Relaxed structures from a DFT study of the reaction O-SiH3* + HCOOH → O-SiH2(O2CH)* + H2 (co-reactant's ligand exchange; following O-H* + SiH3(NiPr2) → O-SiH3* + HNiPr2; the grafted Si is bonded to one O of the surface) on α-cristobalite SiO2(101) with 4.9 single silanols per nm²

They can include metastable forms, forms that only their symmetry keeps from distorting, and reference structures, such as a clean host or a free molecule. Many lattices were held, and may come from another functional. Learned potentials proposed many of the starting structures, and made any amorphous part.

A slab (1 C, 18 H, 66 O and 33 Si atoms), relaxed in r2SCAN+rVV10 with the first 40 atoms held:
118
Lattice="12.8567 0 0 -2.0524 12.6918 0 0 0 25" pbc="T T F"
H 7.08 2.814 6
H 3.353 5.987 6
H -0.375 9.16 6
H 8.755 12.333 6
H 1.73 0.184 6.474
H 10.859 3.357 6.474
H 7.132 6.53 6.474
H 3.405 9.703 6.474
O 5.86 1.102 7.332
O 2.133 4.275 7.332
O 11.262 7.448 7.332
O 7.535 10.621 7.332
Si 6.589 2.542 7.355
Si 2.862 5.715 7.355
Si -0.866 8.888 7.355
Si 8.264 12.061 7.355
Si 2.254 0.295 7.843
O 9.267 0.518 7.774
Si 11.383 3.467 7.843
O 5.539 3.691 7.774
Si 7.656 6.64 7.843
O 1.812 6.864 7.774
Si 3.929 9.813 7.843
O 10.941 10.037 7.774
O 0 2.816 7.898
O 9.129 5.989 7.898
O 5.402 9.162 7.898
O 1.675 12.335 7.898
Si 5.232 0.017 8.345
O 2.383 1.84 8.29
Si 1.505 3.19 8.345
O 11.512 5.013 8.29
Si 10.634 6.363 8.345
O 7.785 8.186 8.29
Si 6.907 9.536 8.345
O 4.058 11.358 8.29
O 7.806 2.577 8.414
O 4.078 5.75 8.414
O 0.351 8.923 8.414
O 9.481 12.096 8.414
Si 9.102 1.719 8.85
Si 5.382 4.896 8.846
O 10.409 2.67 8.865
O 6.682 5.853 8.864
Si 1.651 8.065 8.854
O 2.953 9.021 8.867
Si 10.775 11.238 8.853
O -0.771 12.186 8.868
O 5.245 0.616 9.848
O 1.552 3.795 9.842
O 10.679 7.012 9.819
O 6.936 10.189 9.818
O 8.865 1.153 10.34
O 5.213 4.326 10.346
O 10.534 10.67 10.345
O 1.46 7.488 10.354
O 9.26 5.302 11.206
O 5.447 8.533 11.198
Si 4.614 0.409 11.318
O 0.096 2.129 11.265
Si 0.892 3.536 11.289
Si 10.017 6.733 11.258
Si 6.259 9.935 11.254
O 1.733 11.706 11.342
O 3.635 1.651 11.647
O -0.125 4.754 11.6
O 8.973 7.914 11.6
O 5.253 11.143 11.606
Si 9.398 1.335 11.858
Si 5.714 4.571 11.866
Si 1.935 7.68 11.891
Si 11.028 10.838 11.878
O 10.86 0.675 11.992
O -0.357 10.189 12.024
O 7.177 3.943 12.125
O 3.417 7.086 12.125
O 5.833 6.141 12.228
O 9.549 2.895 12.261
Si 4.96 7.494 12.348
O 2.027 9.245 12.293
O -1.693 12.388 12.311
O 5.78 0.41 12.441
Si 12.379 1.081 12.368
O 2.036 3.556 12.438
Si 8.733 4.283 12.359
O 11.177 6.75 12.386
O 7.419 9.909 12.381
Si 1.16 10.604 12.373
Si -0.367 5.872 12.746
Si 8.73 9.037 12.745
O 8.364 0.579 12.839
Si 3.415 2.787 12.783
O 4.653 3.826 12.824
O 0.901 6.876 12.843
O 10.003 10.031 12.838
Si 5.063 12.244 12.785
O 12.505 1.805 13.813
O 8.966 4.992 13.812
O 5.172 8.195 13.807
O 1.283 11.221 13.864
H 9.873 4.948 14.15
H 6.082 8.183 14.143
O -0.719 5.132 14.156
O 8.371 8.302 14.155
H 4.905 10.562 14.244
O 4.878 11.526 14.223
O 3.248 2.135 14.264
H -0.395 4.227 14.261
H 8.692 7.399 14.271
H 0.014 1.251 14.533
H 4.048 1.746 14.634
O 0.976 0.11 15.48
Si 1.204 10.976 15.459
H 0.069 10.115 15.831
H 2.489 10.5 15.989
C 1.954 0.496 16.077
O 1.026 12.487 16.199
H 2.018 1.46 16.596

A slab (1 C, 18 H, 66 O and 33 Si atoms), relaxed in r2SCAN+rVV10 with the first 40 atoms held:
118
Lattice="12.8567 0 0 -2.0524 12.6918 0 0 0 25" pbc="T T F"
H 7.08 2.814 6
H 3.353 5.987 6
H -0.375 9.16 6
H 8.755 12.333 6
H 1.73 0.184 6.474
H 10.859 3.357 6.474
H 7.132 6.53 6.474
H 3.405 9.703 6.474
O 5.86 1.102 7.332
O 2.133 4.275 7.332
O 11.262 7.448 7.332
O 7.535 10.621 7.332
Si 6.589 2.542 7.355
Si 2.862 5.715 7.355
Si -0.866 8.888 7.355
Si 8.264 12.061 7.355
Si 2.254 0.294 7.843
O 9.266 0.518 7.774
Si 11.383 3.467 7.843
O 5.539 3.691 7.774
Si 7.656 6.64 7.843
O 1.812 6.864 7.774
Si 3.929 9.813 7.843
O 10.942 10.037 7.774
O 0 2.816 7.898
O 9.129 5.989 7.898
O 5.402 9.162 7.898
O 1.675 12.335 7.898
Si 5.232 0.017 8.345
O 2.383 1.84 8.29
Si 1.505 3.19 8.345
O 11.512 5.013 8.29
Si 10.634 6.363 8.345
O 7.785 8.186 8.29
Si 6.907 9.536 8.345
O 4.058 11.358 8.29
O 7.806 2.577 8.414
O 4.078 5.75 8.414
O 0.351 8.923 8.414
O 9.48 12.096 8.414
Si 9.102 1.718 8.852
O 10.409 2.669 8.867
Si 5.381 4.894 8.851
O 6.682 5.852 8.865
Si 1.651 8.065 8.853
O 2.954 9.022 8.868
Si 10.777 11.239 8.852
O -0.772 12.189 8.869
O 5.236 0.649 9.834
O 1.541 3.798 9.839
O 10.676 7.005 9.823
O 6.95 10.183 9.82
O 8.868 1.148 10.344
O 10.548 10.672 10.349
O 5.207 4.33 10.352
O 1.46 7.485 10.351
O 9.269 5.283 11.217
O 5.485 8.499 11.196
Si 4.6 0.41 11.298
O 0.088 2.13 11.271
Si 0.893 3.538 11.291
Si 10.02 6.718 11.263
Si 6.276 9.912 11.253
O 1.747 11.686 11.263
O -0.127 4.754 11.609
O 8.975 7.901 11.607
O 5.253 11.107 11.598
O 3.594 1.612 11.677
Si 9.387 1.315 11.869
Si 5.7 4.546 11.88
Si 1.945 7.678 11.884
Si 11.044 10.838 11.879
O 10.857 0.67 12.012
O -0.335 10.207 12.045
O 7.171 3.927 12.118
O 3.427 7.084 12.115
O 9.53 2.871 12.286
O 5.826 6.113 12.263
O 2.046 9.245 12.276
Si 1.197 10.612 12.336
O -1.69 12.387 12.328
O 5.779 0.394 12.403
Si 12.377 1.08 12.372
O 2.041 3.557 12.426
Si 8.723 4.267 12.366
O 11.181 6.75 12.391
Si 4.97 7.477 12.351
O 7.435 9.905 12.384
Si 8.745 9.03 12.746
O 8.362 0.526 12.84
Si 3.403 2.759 12.82
O 4.645 3.791 12.829
Si -0.359 5.878 12.75
O 0.909 6.882 12.839
O 10.022 10.024 12.839
Si 5.039 12.218 12.762
O 12.513 1.789 13.828
O 8.953 4.982 13.817
O 5.178 8.203 13.801
O 1.363 11.279 13.798
H 9.858 4.931 14.16
O -0.71 5.159 14.17
H 6.076 8.149 14.161
O 8.402 8.308 14.167
H 4.961 10.525 14.211
O 4.766 11.471 14.182
O 3.326 2.162 14.311
H -0.328 4.285 14.321
H 8.709 7.398 14.276
H 0.121 1.283 14.518
H 2.658 1.507 14.56
Si 1.829 11.357 15.338
O 1.411 0.336 15.402
H 2.43 12.651 15.671
H 2.581 10.174 15.773
C -0.636 12.027 16.096
O 0.383 11.215 16.248
H -1.515 11.707 16.672

A slab (1 C, 18 H, 66 O and 33 Si atoms), relaxed in r2SCAN+rVV10 with the first 40 atoms held:
118
Lattice="12.8567 0 0 -2.0524 12.6918 0 0 0 25" pbc="T T F"
H 7.08 2.814 6
H 3.353 5.987 6
H -0.375 9.16 6
H 8.755 12.333 6
H 1.73 0.184 6.474
H 10.859 3.357 6.474
H 7.132 6.53 6.474
H 3.405 9.703 6.474
O 5.86 1.102 7.332
O 2.133 4.275 7.332
O 11.262 7.448 7.332
O 7.535 10.621 7.332
Si 6.589 2.542 7.355
Si 2.862 5.715 7.355
Si -0.866 8.888 7.355
Si 8.264 12.061 7.355
Si 2.254 0.295 7.843
O 9.267 0.518 7.774
Si 11.383 3.467 7.843
O 5.539 3.691 7.774
Si 7.656 6.64 7.843
O 1.812 6.864 7.774
Si 3.929 9.813 7.843
O 10.941 10.037 7.774
O 0 2.816 7.898
O 9.129 5.989 7.898
O 5.402 9.162 7.898
O 1.675 12.335 7.898
Si 5.232 0.017 8.345
O 2.383 1.84 8.29
Si 1.505 3.19 8.345
O 11.512 5.013 8.29
Si 10.634 6.363 8.345
O 7.785 8.186 8.29
Si 6.907 9.536 8.345
O 4.058 11.358 8.29
O 7.806 2.577 8.414
O 4.078 5.75 8.414
O 0.351 8.923 8.414
O 9.481 12.096 8.414
Si 5.38 4.892 8.848
Si 9.107 1.72 8.853
O 10.409 2.676 8.864
O 6.68 5.851 8.865
Si 1.651 8.064 8.852
O 2.952 9.022 8.868
Si 10.779 11.238 8.851
O -0.772 12.19 8.868
O 5.23 0.645 9.829
O 1.544 3.832 9.825
O 10.675 7.016 9.817
O 6.895 10.186 9.827
O 5.203 4.291 10.337
O 1.456 7.472 10.343
O 10.562 10.665 10.346
O 8.929 1.149 10.354
O 0.136 2.129 11.232
O 9.222 5.338 11.208
Si 4.616 0.44 11.303
Si 0.882 3.567 11.266
Si 10.003 6.756 11.254
O 5.459 8.555 11.281
Si 6.26 9.964 11.295
O 1.784 11.711 11.36
O 3.592 1.648 11.632
O -0.16 4.755 11.6
O 8.98 7.956 11.592
O 5.267 11.171 11.694
Si 9.437 1.367 11.879
Si 5.707 4.534 11.857
Si 1.948 7.662 11.876
Si 11.077 10.839 11.87
O -0.305 10.204 12.035
O 10.908 0.742 12.102
O 7.172 3.912 12.115
O 3.42 7.042 12.1
O 9.569 2.936 12.246
O 5.835 6.108 12.18
O 2.068 9.226 12.257
O -1.637 12.398 12.28
O 5.815 0.524 12.374
Si 12.454 1.096 12.367
O 2.031 3.608 12.408
Si 8.717 4.301 12.354
O 11.164 6.765 12.383
Si 4.958 7.453 12.362
O 7.455 9.958 12.388
Si 1.222 10.592 12.382
Si -0.381 5.888 12.74
Si 8.758 9.073 12.747
Si 3.38 2.791 12.762
O 4.65 3.789 12.83
O 0.899 6.874 12.828
O 10.046 10.052 12.839
Si 5.052 12.335 12.812
O 8.405 0.606 12.855
O -0.19 1.791 13.829
O 8.934 5.004 13.811
O 5.122 8.033 13.869
O 1.373 11.174 13.883
H 0.7 1.721 14.2
O 3.07 2.133 14.221
H 9.837 4.958 14.16
O -0.738 5.171 14.16
H 6.021 8.18 14.194
O 8.409 8.344 14.159
H -0.374 4.29 14.311
H 8.723 7.44 14.281
O 4.643 11.793 14.264
H 3.781 1.643 14.646
H 5.051 11.131 14.834
Si 1.665 10.901 15.453
O 2.422 9.419 15.636
C 3.658 9.097 16.041
H 2.463 12.001 16.016
H 3.741 8.011 16.174
O 4.557 9.869 16.247
H 0.381 10.726 16.153
